| Crystal | Space group | Theory | Absorption of a small sphere in water (400 to 700 nm) [μm²/μm³] | Absorption of a small sphere in water (700 to 1350 nm) [μm²/μm³] |
|---|---|---|---|---|
| Au6Zn5Ga | Cmmm, #65 | r2SCAN | 13 | 2.4 |
| La2W2N5 | P4/mmm | r2SCAN | 17 | 9.0 |